Computed values

- α-cristobalite SiO2(101) with 4.9 single silanols per nm², band of the bend of CH bonded to two C and Hf (mixed with the C-C stretch of CH bonded to two C and Hf; the highest in wavenumber of 6 such; 2 modes per cell) at the reacting site after the step O-H* + HfCp(NMe2)3 → O-Hf(C5H5)(NMe2)2* + HNMe2, 1.6 nm² cell: r²SCAN+rVV10 (remark: the product may have lower forms) contrib. of named motion to band 48 %
- hydrogen-terminated silicon (100)-(2×1) with one hydrogen atom at each end of every dimer, band of the rock of CH3 bonded to N (mixed with the rock of CH3 bonded to C; the lower in wavenumber of 2 such; 2 modes per cell) at the reacting site after the step Si-H* + Hf(NEtMe)4 → Si-NEtMe* + HfH(NEtMe)3, 1.2 nm² surface cell: r²SCAN+rVV10 (remark: the product may have lower forms) contrib. of named motion to band 50 %